{"formula": "F6MgRb2Sn", "sg": "Fm-3m", "xc": "HSE06", "theoretical min. direct gap [eV]": 5.60, "theoretical E_g^SOC [eV]": 5.39, "theoretical lowest direct bandgap including spin-orbit interaction [eV]": 5.54}
{"formula": "HgCd2Te3", "sg": "Cc", "xc": "GW (G0W0 from r²SCAN)", "theoretical min. direct gap [eV]": 1.05, "Z_VBM": 0.73, "Z_CBM": 0.75, "theoretical E_g^SOC [eV]": 0.79, "theoretical lowest direct bandgap including spin-orbit interaction [eV]": 0.79}
{"formula": "Li2NiH5", "sg": "Cmcm", "xc": "HSE06", "theoretical min. direct gap [eV]": 1.43}
{"formula": "F5KNaSc", "sg": "C2/c", "xc": "HSE06", "theoretical min. direct gap [eV]": 8.78, "theoretical E_g^SOC [eV]": 8.77}